Calculated properties

r2SCAN+rVV10 run on bare GaN(10-10) surface, reaction N2H4(g) → N2H3* + H* (dissociative adsorption; N2H3 goes to the Ga atom and H to the N atom) at two bonded surface atoms (bare Ga and bare N), 1.32 nm² supercell finished: TS distance between the N and Ga atoms that become bonded = 2.06 Å, TS distance between the H and N atoms that become bonded = 1.44 Å, d(N–H) at the TS (bond cleaved) = 1.26 Å, lower limit of the transition-state imaginary frequency = 1368 cm-1
r2SCAN on r2SCAN+rVV10 geometries run on amorphous Al2O3 with 7.2 F atoms/nm², reacted InMe3 (split into C2H6In (on F) and CH3 (on Al)), 0.90 nm⁻² coverage (remark: one small patch, and a learned potential made the glass; the surface is metastable, as it has a lower form; other products may be lower) finished: ΔE_vac (adsorbate-covered minus adsorbate-free surface) = -1.65 eV